Computed values

Within r2SCAN+rVV10, the ligand transfer F* + SiH2Cl2 → Cl* + SiH2FCl, which hands Cl to a top Zn atom (originally bonded to 4 F and 1 O) on fluorinated wurtzite ZnO(10-10), with 11.9 F per nm² (1.34 nm² cell) (remark: the surface is metastable, as it has a lower form) is found to have an atomic charge of the reacting Zn atom at the transition state from Bader analysis of 1.42 e, an atomic charge of the reacting F atom at the transition state from Bader analysis of -0.86 e, an atomic charge of the reacting Si atom at the transition state from Bader analysis of 2.93 e and an atomic charge of the reacting Cl atom at the transition state from Bader analysis of -0.68 e.

Within r2SCAN+rVV10, the etch step NF3(g) → F (on 1 Zn) + NF2 (on 1 S) (NF3 breaking its N-F bond) on clean zb ZnS(110) slab (1.22 nm² surface cell) is found to have an atomic charge of the reacting Zn atom at the transition state from Bader analysis of 1.06 e, an atomic charge of the reacting N atom at the transition state from Bader analysis of 0.78 e and an atomic charge of the reacting F atom at the transition state from Bader analysis of -0.52 e.